1. an N dangling bond (backed by three Ga) with added F near the interface of Al2O3 on GaN(0001), 1.3 Å into the GaN from interface 2, the N face, (000-1), of GaN against Al2O3: r²SCAN (remark: one site in one model; the site was built around H, so may be tight; a lower structure may be missing; the passivant doesn't stay bonded at the defect; the defect moves or rebonds away from this site; not checked against measurements) binding energy (positive if bound) relative to interstitial F 5.1 Å into the GaN (Fermi level at mid-gap of GaN) 1.87 eV, binding energy (positive if bound) relative to interstitial F 5.1 Å into the GaN (Fermi level at the CBM of GaN) 1.61 eV
2. SiHSiH* → 2 SiH* on Ru(10-15): RPBE//rev-vdW-DF2 (remark: not checked against measurements; an adsorbate has partly split) reaction energy (each species adsorbed separately) -0.11 eV
3. clean TiN(100) surface, Pt atom (bonded to 4 C, and to Ti of the surface) of intact adsorbed Pt(MeCp)Me3, θ = 0.86 nm⁻²: r2SCAN+rVV10 (remark: partly dissociated, with a bond stretched by over 18%) shortest bond length Pt-C 2.08 Å, longest bond length Pt-C 2.19 Å, bond length Pt-Ti (to the surface) 2.40 Å, height above the adsorbate-free surface's top heavy atom 2.6 Å
4. [In(H₂NSO₃)(H₂O)₅]2+ cation in aqueous media, octahedral, singlet, ligand bound by 1 amide N; ligand, in any protonation state: sulfamate: B3LYP-D4/C-PCM with no outer waters bond length from In to the ligand's amide N 2.279 Å, shortest bond length from In to water 2.199 Å, longest bond length from In to water 2.208 Å
5. 2×1-reconstructed Ge(001), otherwise Cl-terminated, reaction SiH2Cl2(g) → SiHCl2* + H* (dissociative adsorption) at the two atoms of one dimer (bare Ge and bare Ge), 2.56 nm² supercell: transition-state theory on HSE06-D3(BJ)//r2SCAN+rVV10 with a ωB97M-V cluster correction (remark: r2SCAN+rVV10 missed its lab check on barriers) log10 of the rate of crossing the barrier in s⁻¹ (from the gas at 1 Torr, per free site, 300 °C) -1.6, log10 of the rate of crossing the barrier in s⁻¹ (from the gas at 1 Torr, per free site, 400 °C) -1.2, log10 of the rate of crossing the barrier in s⁻¹ (from the gas at 1 Torr, per free site, 500 °C) -0.9, log10 of the rate constant of crossing the barrier in s⁻¹ (from the adsorbed state, 300 °C) 2.8, log10 of the rate constant of crossing the barrier in s⁻¹ (from the adsorbed state, 400 °C) 4.2, log10 of the rate constant of crossing the barrier in s⁻¹ (from the adsorbed state, 500 °C) 5.2
6. Al-doped HfO₂/SiO₂ gate stack on Si(001), O atom (bonded to 2 Si at 1.60 to 1.66 Å with an angle of 165°; 1.3 Å into the amorphous SiO2 from the Si/SiO2 interface at the channel's lower face) in a stack: HSE06 ΔSCF (remark: atoms' shifts narrowly missed their lab check; one small model of the interface) core-level O 1s binding-energy shift (relative to the mean line inside the amorphous SiO2 on the channel's upper face) 0.17 eV
7. SrMgPt intermetallic (Pnma, No. 62), at the r2SCAN equilibrium geometry, lattice constants ordered b < a < c: r2SCAN+SOC ballistic conductance per area (across the (111) plane) 0.306 ×10¹⁵ S/m²
8. the aqueous conversion of [Zn(NO3)2(H2O)4] (octahedral, singlet, ligand bound by 2 O) to [Zn(NO3)2(H2O)2] (octahedral, singlet, ligand bound by 4 O), balanced by liquid water; ligand, in any protonation state: nitrate: r2SCAN-D4/SMD//B3LYP-D4 with no outer waters (remark: not checked against measurements) standard Gibbs energy change at 25 °C 3.6 kJ/mol
9. oxygen vacancy near the a-HfO₂/a-In₂O₃ interface, mixed Hf/In coordination (3 Hf, 1 In), 0.0 Å inside a-HfO₂ from interface 1: HSE (remark: one site in one model; shallow levels aren't counted; a lower structure may be missing) stable charge across the gap of amorphous In2O3 2 e
10. gas-phase dissociation SnMe3Cl⁻ → SnMe3⁻ + Cl: ωB97M-V//ωB97X-D3(BJ) (remark: not checked against measurements) dissociation energy at 0 K 2.88 eV
11. α-cristobalite SiO2(101) with 4.9 single silanols per nm², ordered monolayer of the aminosilane C12H29NSi (O-H* + R-SiMe2(NMe2) → O-SiMe2R* + HNMe2, R = octyl), 2.45 molecules per nm², 2 per cell: rev-vdW-DF2 (remark: not checked against measurements) reaction energy per molecule (from the uncoated surface and the gas, negative if favourable) -1.31 eV, reaction energy per area (from the uncoated surface and the gas, negative if favourable) -3.2 eV/nm²
12. the reaction ZnCl* → Zn* + Cl* on Mo(110): RPBE//rev-vdW-DF2 (remark: this method puts whole depositions too far uphill) reaction energy (each species adsorbed separately) -0.52 eV
13. argutite (GeO₂), (F_{O}–N_{O}) defect complex, most stable configuration of each charge state: r²SCAN (remark: the supercell may bias an open shell's anisotropy; not checked against measurements) slope of the formation energy with tensile biaxial strain in the (001) plane (charge +1, Fermi level at the valence band top) -58 meV/%, slope of the formation energy with tensile strain under uniaxial stress along [100] (charge +1, Fermi level at the valence band top) -15 meV/%
14. isolated Rh adatom at the A step of stepped Ir(111) (square microfacet): transition-state theory on PBEsol with r2SCAN+rVV10's prefactor (remark: the same calculation in r2SCAN+rVV10 missed its lab check on barriers) rate per path of hopping on the terrace (25 °C) 2.7e+08 s⁻¹, rate per path of hopping on the terrace (100 °C) 1.7e+09 s⁻¹, rate per path of hopping on the terrace (250 °C) 1.4e+10 s⁻¹, rate per path of hopping on the terrace (400 °C) 4.6e+10 s⁻¹
15. pristine (001) facet of C54-type TiSi₂, F atom (bonded to Ti of the surface; one of 2 alike) of reacted F2 (split into 2 × F (on Ti)), θ = 0.64 nm⁻²: r2SCAN ΔSCF on r2SCAN+rVV10 geometries (remark: its lab check passed, but had no case like this; the thin slab distorts; the surface is metastable, as it has a lower form; other products may be lower) core-level F 1s binding energy (from the Fermi level, calibrated to one measured line) 683.78 eV
16. a-InGaZnO₄ obtained at a quenching rate of 270 K ps⁻¹, O atom (bonded to 1 In, 1 Ga and 1 Zn at 1.82 to 2.11 Å), defect-free, melt-quenched sample 7: r2SCAN with semicore states (remark: such values missed their lab check; a learned potential made the glass) quadrupole coupling C_Q of ¹⁷O 3.95 MHz